Calculated properties

crystal, space group, system, theory, result
ZnCs3Cl5, "I4/mcm, #140", +0.5% uniaxial strain along [100], SevenNet-l3i5 (machine-learned potential), E_strained − E_unstrained 0.031 meV atom⁻¹; applied uniaxial stress (σ > 0 for tension) 0.053 GPa
SiGe5N8, I-4, "+2% biaxial strain in the (001) plane, other dimensions held", PBE, effective mass of electrons 0.21 m_0